Simulation summary

We ran r2SCAN+D3(BJ) on As2Te5 (space group C2/m) (under biaxial strain of +2% in the (100) plane) and found that its density of states within about 0.2 eV of the Fermi level is 0.116 states/eV per atom.
When Y2MnZn4Ga3 (space group P-4m2) is calculated with LDA, the density of states within about 0.2 eV of the Fermi level is 0.491 states/eV per atom, the spin polarisation near the Fermi level is -13.29 % and the largest spin moment on one atom is 3.025 μB.